DFT results

Task: estimate the DFT (r2SCAN) result for a Ga atom (bonded to 4 O; 2.53 Å from the defect) at interstitial H (charge -1; as a hydroxyl; nearest metals Ga at 2.4 Å, Zn at 2.5 Å, Ga at 2.5 Å, Zn at 2.7 Å and Zn at 2.8 Å) in amorphous InGaZnO<sub>4</sub> quenched at 3 K/ps (remark: such values missed their lab check; a learned potential made the glass; it may ionize in a larger cell; metals trap two of the electrons, and in HSE06 such forms are almost never as stable as charge +1; includes a lasting rearrangement of the glass).
Answer: quadrupole coupling C_Q of ⁷¹Ga -18.0 MHz and field-gradient asymmetry η 0.27

Task: estimate the rev-vdW-DF2 result for BH<sub>3</sub> on Rh(111) (remark: this method missed its lab check on binding energies).
Answer: harmonic free energy of adsorption at 10 Pa (200 °C) -1.54 eV, harmonic free energy of adsorption at 10 Pa (300 °C) -1.29 eV and harmonic free energy of adsorption at 10 Pa (400 °C) -1.05 eV